Task: estimate the DFT-PBEsol result for the aluminum indium oxide AlInO<sub>3</sub> in R3c.
Answer: ΔE<sub>f</sub> -2.32 eV atom⁻¹

Q: What does PBEsol+D3(BJ) give for the (100) surface of Ga3Al2P2As3 in Imm2 (4.0 Å film) (remark: doubtful: it includes the strain energy of another functional's geometry)?
A: The surface energy is 0.88 J/m².